[PBE0-D3(BJ)//ωB97X-D3(BJ)] gaseous Cr(C6H6)(CO)3, name: (benzene)tricarbonylchromium (remark: not checked against measurements; the double hybrid and the other functionals disagree): adiabatic ionisation energy = 7.04 eV
[PBE0-D3(BJ)//ωB97X-D3(BJ)] gaseous Co(NH2)(iPr-amd), name: amido(N,N'-diisopropylacetamidinato)cobalt (remark: not checked against measurements; a ground state's spin is unsure): adiabatic ionisation energy = 6.94 eV
[PBE0-D3(BJ)//ωB97X-D3(BJ)] gaseous Cr(CO)4(PMe3), name: tetracarbonyl(trimethylphosphine)chromium (remark: not checked against measurements; the double hybrid and the other functionals disagree; a ground state's spin is unsure): adiabatic ionisation energy = 6.84 eV
[CCSD(T)//ωB97X-D3(BJ)] gaseous ReI5, name: rhenium pentaiodide (remark: not checked against measurements; a ground state's spin is unsure): adiabatic IP (cation undergoes rearrangement) = 8.24 eV
[r2SCAN-D4//ωB97X-D3(BJ)] gaseous RhF3, name: rhodium trifluoride (remark: not checked against measurements; a ground state's spin is unsure; this method's vertical and adiabatic electronic energies are in an impossible order, so at least one is poor): adiabatic ionisation energy = 11.28 eV
[ωB97M-V//ωB97X-D3(BJ)] gaseous TeH(NHtBu), name: (tert-butylamido)hydridotellurium (remark: not checked against measurements; the ion is at best metastable): adiabatic ionisation energy = 7.53 eV